Calculated properties

formula	system	theory	remark	initial-state O 1s core-level shift (CLS) from the mean O binding energy in the defect-free film [eV]	initial-state O 1s core-level binding energy shift relative to the same atom in the defect-free structure [eV]
a-InGaZnO₄	O atom (bonded to 3 In and 1 Zn; 2.46 Å from the defect) at an O vacancy (charge +2; the missing O was bonded to 3 In and 1 Ga; nearest metals In at 2.2 Å, Ga at 2.4 Å, In at 2.4 Å, In at 2.6 Å and Ga at 3.4 Å)	DFT (r2SCAN)	not checked against measurements; a learned potential made the glass; without the cell's charged background, about 0.2 eV higher per unit of positive charge; with the core hole its sign may differ	0.45	0.32